First-principles data

Q: What does PBEsol give for Cu₃VSe₃S [No. 160] (remark: doubtful: it includes the strain energy of another functional's geometry)?
A: The enthalpy of mixing ΔH_mix from the P-43m end members Cu₃VS₄ and Cu₃VSe₄ is -2.332 meV/atom.